formula, space group, system, theory, remark, highest zone-center phonon [cm-1]
Cs₂NaNbSe₄, I4̄2m, -, DFT (PBEsol), without LO-TO splitting, 310
FeSi2, P4/mmm, -2% uniaxial strain along [001], PET-OMat-S (machine-learned potential), without LO-TO splitting, 559
CaRh₂GaSi, I4mm, under 5 GPa pressure, DFT (r2SCAN), without LO-TO splitting, 391
Pt2CuAl, I4/mmm, -, DFT (r2SCAN), without LO-TO splitting, 282